We ran PBEsol on K3Ni2P2 (C2/m) and found that its atomic volume is 23.3 Å3/atom.
We ran r2SCAN with spin-orbit coupling on CsSbS2 (C2/c) and found that its bandgap computed using r2SCAN with SOC is 2.00 eV.